compound & symmetry & system & observed & method & remark & computed electronic band gap [eV] \\
\hline
PdSe & R3m & - & PdSe (B34, P42/m): band gap = 0.2 eV (polycrystal, thermal gap, n-type) & r²SCAN & - & 0.00 \\
Ni2CuAl2 & P3m1 & (11-20) surface, 7.9 Å film & - & HSE & - & 0.00 \\
MgSc2Ir & - & (110) film, about 9 Å thick (on the ordered crystal's own axes) & - & optB86b-vdW & - & 0.00 \\
Sr3Al2Ge2 & Immm & (010) surface, 7.2 Å film & - & r²SCAN & - & 0.00 \\
tetragonal HfRhNiZn & I$\bar{4}$m2 & (100) surface plane, 4.0 Å film & - & HSE & - & 0.00 \\
monoclinic AgCuSnTe$_{3}$ & P2$_{1}$/m & (010) surface plane, 4.3 Å film & - & GGA-PBEsol & doubtful: the gap is so narrow that the bands may be crossed or inverted & 0.14 \\
monoclinic PdCo$_{2}$AuIn$_{6}$ & Pm & - & - & PBEsol+DMFT & - & 0.00 \\
SrHOI & Pnma & (010) surface, 6.3 Å film & - & HSE & - & 4.20 \\
La2AsSe & C2/c & - & - & r²SCAN & - & 0.00 \\
hexagonal LaPtPdIn & P$\bar{6}$m2 & (11$\bar{2}$0) surface plane, 6.9 Å film & - & HSE & - & 0.00 \\
tetragonal Nb$_{4}$N$_{5}$ & I4/m & - & - & GGA-PBEsol & - & 0.00 \\
CdBe2Se2S & Cc & - & - & DSH & - & 3.91 \\
Pd$_{2}$Au$_{5}$Ag$_{2}$ & - & (001)-cut slab, about 8 Å thick (on the ordered crystal's own axes), with Zn for the outermost Au & - & r²SCAN & - & 0.00 \\
orthorhombic Ga$_{5}$P$_{2}$AsSb$_{2}$ & Imm2 & (100) surface plane, 8.1 Å film & - & r²SCAN+rVV10 & - & 0.79 \\
Cd4HgSeTe4 & Cm & (010) surface, 6.8 Å film & - & HSE & - & 2.06 \\
InGaSe3 & C2/m & - & - & HSE06+D3(BJ) & - & 1.48 \\
hexagonal YbAgBi & P6$_{3}$mc & - & - & HSE & - & 0.00 \\
LaPd2GaGe & P4/nmm & (100) surface, 8.6 Å film & - & r²SCAN & - & 0.00 \\
monoclinic Ca$_{2}$Pd$_{6}$Sb & C2/m & (100) surface plane, 4.7 Å film & - & HSE & - & 0.00 \\
Mo2STe3 & Pmn21 & - & - & DD-r²SCANH & - & 1.00 \\
tetragonal AgAl$_{3}$ & P4/nmm & (100) surface plane, 12.9 Å film & - & HLE17 & - & 0.00 \\
HfNbAu & P4/nmm & (100) surface, 5.1 Å film & - & MS0 & - & 0.00 \\
TiTa & P4/nmm & (100) surface, 14.7 Å film & - & HSE & - & 0.00 \\
Ca5RhPd4 & P4/mmm & (110) surface, 9.9 Å film & - & MVS & - & 0.00 \\